First-principles data

Cs5CuO2Te in P4/mmm, Zn substituting for Cu, 1 in 4
functional: r²SCAN+D3(BJ)-ATM
remark: doubtful: the moment doesn't fit the electron count, so bands are partly filled on this k-mesh
total magnetic moment per cell: 0.750 μ_B
maximum atom-resolved spin moment: 0.009 μ_B

ordered In0.25Al0.75As in P1
functional: HSE06
a-axis lattice constant: 4.089 angstrom
b: 7.080 angstrom
unit-cell parameter c: 7.088 angstrom
calculated density: 4.252 g/cm³
average nearest-neighbour interatomic distance: 2.473 angstrom
mean bond length at the As site for 4-fold coordination: 2.506 angstrom

Sc5S2 in C2/c, (001) surface, 12.4 Å film
functional: r2SCAN
E_vac − EF: 3.37 eV

tantalum niobium vanadium nitride Ta2NbV2N5 in P3m1
functional: HSE06
electronic density of states near the Fermi level (within about 0.4 eV): 0.048 states/eV per atom

intermetallic YCuAl2 in C2/m, Ta atom occupying an Y lattice site (TaY) (20-fold site), 1 in 9
functional: rev-vdW-DF2
electronic density of states near the Fermi level (within about 0.4 eV): 0.506 states/eV per atom

Ba2ZnSeO6 in Fm-3m
functional: HSEsol
average volume per atom: 12.2 Å³ per atom

intermetallic Co4PdNi (11-20) in P-6m2, 3.8 Å film
functional: EAM (force field)
E_surf: 2.09 J m⁻²

intermetallic Ba2AgIn2 (010) in C2/m, 10.4 Å film
functional: HSE06
E_vac − EF: 2.87 eV

Hf2FeIr2CoGa2 in P-4m2, neutral antisite Fe on the Co sublattice (FeCo), 32-atom cell
functional: r2SCAN
remark: doubtful
electronic density of states near the Fermi level (within about 0.4 eV): 0.274 states/eV per atom
spin polarization P close to the Fermi level: 8.64 %
total magnetic moment per cell: 3.105 μ_B
maximum atom-resolved spin moment: 1.380 μ_B

tantalum nickel phosphide TaNi2P2, (11-20)-oriented film, about 15 Å thick (on the ordered crystal's own axes), with Pt for the outermost Ni
functional: HSE06
computed VBM–CBM gap: 0.00 eV

intermetallic HfMn2Al4 in I4/mmm
functional: rVV10
net magnetization: 0.59 μB per atom

ordered PbS0.5Se0.5 (110) in P4/nmm, 12.3 Å film
functional: HSE06
electron affinity χ: 2.90 eV